{"formula": "rhombohedral Hf2InP", "sg": "R-3m", "xc": "DFT-r2SCAN", "perceptual lightness L*": 79, "redness (a*)": -2, "CIE b*": 0.00, "CIELAB chroma C*": 2}
{"formula": "EuPt2Si2", "sg": "I4/mmm", "xc": "DFT-r2SCAN", "perceptual lightness L*": 77, "redness (a*)": 5, "CIE b*": 19, "CIELAB chroma C*": 20}
{"formula": "cubic Ti2MoNi", "sg": "Fm-3m", "xc": "DFT-r2SCAN", "perceptual lightness L*": 79, "redness (a*)": 3, "CIE b*": -6, "CIELAB chroma C*": 7}
{"formula": "Y3Pd4In7", "sg": "C2/m", "xc": "DFT-r2SCAN", "perceptual lightness L*": 82, "redness (a*)": 0.00, "CIE b*": 12, "CIELAB chroma C*": 12}